DFT results

## clean (110) surface of molybdenum in comparison with amorphous InGaZnO4 bearing 6.9 OH per square nanometer, initial uptake of MoO2Cl2 with no inhibitor, under 10 Pa of precursor
transition-state theory on optB88-vdW//r2SCAN+rVV10 (no better than guessing on published processes) results
remark: r2SCAN+rVV10 missed its lab check on sticking probabilities; first steps on ideal surfaces, not a film's selectivity; one patch of a glass that a learned potential made; the limits are for a further step that takes 1 s or no time; the slab has a lower form; this approach missed its lab check on selectivity; uptake on InGaZnO4 may be too high; uptake on Mo(110) may be too high
lower bound on log10(r_uptake on Mo(110) / r_uptake on InGaZnO4) at 400 °C: 0.0
lower bound on log10(r_uptake on Mo(110) / r_uptake on InGaZnO4) at 550 °C: 0.0
orders of magnitude by which uptake on Mo(110) is faster than on InGaZnO4 at 400 °C, upper limit: 1.5
orders of magnitude by which uptake on Mo(110) is faster than on InGaZnO4 at 550 °C, upper limit: 4.3